According to r2SCAN meta-GGA, ordered Sn0.3125Ge0.375Si0.3125 in P3m1, No. 156 has an electronic density of states near the Fermi level (within about 0.4 eV) of 0.110 states/eV per atom. According to HSE12+SOC, TiSi2 in P3212, No. 153 has an electronic density of states near the Fermi level (within about 0.4 eV) of 0.287 states/eV per atom. At the r2SCAN meta-GGA level, a Nb atom occupying an Al lattice site (Nb_Al) in A15 Mo3Al in Pm-3n, No. 223 (12.5% Nb-doped) shows an electronic density of states near the Fermi level (within about 0.4 eV) of 0.474 states/eV per atom. At the r2SCAN meta-GGA level, a neutral Mg monovacancy (V_Mg) in Mg2Au9Zn in P4/mmm, No. 123 (24-atom supercell) shows an electronic density of states near the Fermi level (within about 0.4 eV) of 0.288 states/eV per atom. At the HSE06 hybrid DFT level, a Pt atom occupying a Pd lattice site (Pt_Pd) (4-fold site) in Y2Pd3RhGe4 in C222, No. 21 (1 out of 9) shows an electronic density of states near the Fermi level (within about 0.4 eV) of 0.364 states/eV per atom. According to r2SCAN+SOC, a neutral Sc vacancy (next to 2 Al, 4 In and 6 Sc) in Sc5In2Al in I4/mmm (32-atom cell) has an electronic density of states near the Fermi level (within about 0.4 eV) of 1.051 states/eV per atom. At the DFT-LDA level, a neutral Te monovacancy (V_Te) (3-fold site) in LaZrTe3 in C2/m, No. 12 (30-atom supercell) shows an electronic density of states near the Fermi level (within about 0.4 eV) of 0.628 states/eV per atom. At the r2SCAN meta-GGA level, a W atom occupying a Nb lattice site (W_Nb) in cubic perovskite BaNbO3 (1 out of 7) shows an electronic density of states near the Fermi level (within about 0.4 eV) of 0.262 states/eV per atom. At the r2SCAN-L level, Mg5Pd in P31m, No. 157 shows an electronic density of states near the Fermi level (within about 0.4 eV) of 0.382 states/eV per atom. At the N12-SX level, a W atom occupying a Ta lattice site (W_Ta) in TaNbMoP3 in P3m1, No. 156 (1 out of 4) shows an electronic density of states near the Fermi level (within about 0.4 eV) of 0.306 states/eV per atom. According to DFT (PBEsol), a Sb atom occupying an As lattice site (Sb_As) in Sc3AsTe3 in P21/m, No. 11 (1 out of 4) has an electronic density of states near the Fermi level (within about 0.4 eV) of 0.244 states/eV per atom. According to r2SCAN meta-GGA, Y2VIr3 in R-3m, No. 166 has an electronic density of states near the Fermi level (within about 0.4 eV) of 0.558 states/eV per atom. According to HSE06 hybrid DFT, a neutral Rh monovacancy (V_Rh) (site 2 of 3) in Sr2Rh4BiSb3 in C222, No. 21 (30-atom supercell) has an electronic density of states near the Fermi level (within about 0.4 eV) of 0.513 states/eV per atom. At the mBEEF level, Ti3Mo2Si3C8 in P3m1, No. 156 shows an electronic density of states near the Fermi level (within about 0.4 eV) of 0.322 states/eV per atom. At the r2SCAN meta-GGA level, SrPdIn in Pnma, No. 62 shows an electronic density of states near the Fermi level (within about 0.4 eV) of 0.503 states/eV per atom. According to optPBE-vdW, Zn substituting for Cu in Zr2CuS4 in I41/amd (1 in 4) has an electronic density of states near the Fermi level (within about 0.4 eV) of 0.423 states/eV per atom. At the r2SCAN+rVV10 level, As substituting for N (3-fold site) in FeN4 in P-1 (1 in 28) shows an electronic density of states near the Fermi level (within about 0.4 eV) of 0.202 states/eV per atom, a DOS spin polarization near EF of 7.33 %, a net spin magnetisation per cell of 0.179 Bohr magnetons and a maximum spin magnetic moment on a single atom of 0.483 Bohr magnetons. According to HSE06 hybrid DFT, a neutral Nb monovacancy (V_Nb) (site 1 of 2) in Nb4ZnAlC2 in P-6m2, No. 187 (32-atom supercell) has an electronic density of states near the Fermi level (within about 0.4 eV) of 0.324 states/eV per atom. At the r2SCAN meta-GGA level, a neutral Au monovacancy (V_Au) in BaAuIn2Ge in I4mm, No. 107 (25-atom supercell) shows an electronic density of states near the Fermi level (within about 0.4 eV) of 0.360 states/eV per atom. According to r2SCAN meta-GGA, a neutral Ag interstitial in Au12Ag3Cu in P4/mmm (32-atom cell) has an electronic density of states near the Fermi level (within about 0.4 eV) of 0.258 states/eV per atom. At the HSE12 level, Cu4Ag4Al in Cm shows an electronic density of states near the Fermi level (within about 0.4 eV) of 0.230 states/eV per atom. According to DFT (PBEsol), a neutral Pd interstitial in CaLaPd5As2 in P4/mmm (36-atom cell) has an electronic density of states near the Fermi level (within about 0.4 eV) of 0.378 states/eV per atom. According to HSE06 hybrid DFT, the neutral C interstitial (C_i) in ordered HfAs0.5P0.5 in R3m, No. 160 (52-atom supercell) has an electronic density of states near the Fermi level (within about 0.4 eV) of 0.148 states/eV per atom. According to rev-vdW-DF2, an As atom occupying a Te lattice site (As_Te) in Cu2CdSnSe2Te2 in Fmm2, No. 42 (1 out of 8) has an electronic density of states near the Fermi level (within about 0.4 eV) of 0.280 states/eV per atom.